compound, symmetry, case, functional, remark, result
orthorhombic Al2InN3, "Immm, orthorhombic", -, PBE, doubtful, hole mass (harmonic mean over directions) 0.706 m_e
orthorhombic Hf2BiKO6, "Pmm2, orthorhombic", -, r2SCAN, doubtful, hole mass (harmonic mean over directions) 1.728 m_e
monoclinic ordered Hf0.5Ti0.5O2, "P2/c, monoclinic", (001)-plane biaxial strain: -0.8%, PBE, -, volume 11.3 Å³ per atom
orthorhombic MgSiN2, -, -, PBE, -, lowest optical phonon at the zone centre (negative if imaginary) 214.0 cm⁻¹; mean electronic relative permittivity 4.351
Fe2MnAsO6, R3, -, PBE+U, -, lattice constant a 5.225 Å; lattice constant c 13.74 Å
α-Zr, "P63/mmc, hexagonal", "-3.6% (0001) biaxial strain, out-of-plane dimension fixed", PBEsol, -, lowest optical phonon at the zone centre (negative if imaginary) 47.40 cm⁻¹
rhombohedral Sn2ZnMgO6, "R3, rhombohedral", under 6 GPa pressure, HSE06@PBE, -, calculated smallest direct gap 4.097 eV
rhombohedral CuZr, "R-3m, rhombohedral", -, PBE, -, density of states within about 0.2 eV of the Fermi level 1.144 states/eV per atom; mean Fermi velocity 3.712 10⁵ m/s